Calculated properties

## NaFeHfTe4 [Cm]
DFT-HSE06 results
calculated band gap: 0.00 eV

## GeH3BCl5PSn [P2_1/m, no. 11], under an applied pressure of 1 GPa
HSE06+D3(BJ) results
calculated band gap: 2.97 eV

## CAtN [R3m, no. 160], using the CIN cell parameters
HISS+SOC results
calculated band gap: 4.54 eV

## NaTaF6 [P42/mcm]
r2SCANh results
calculated band gap: 7.98 eV

## EuCu2Al3 [P6/mmm, no. 191]
r2SCAN+SOC results
calculated band gap: 0.00 eV

## Sn4SiCGe4 [P1, no. 1], under an applied pressure of 1 GPa
DFT-r2SCAN results
calculated band gap: 0.15 eV

## Li2MnZrSe4 [P2/m], spins alternating (100) planes
DFT-HSE06 results
calculated band gap: 0.79 eV

## Mn7Os [I4/mmm, no. 139]
DFT-PBEsol results
calculated band gap: 0.00 eV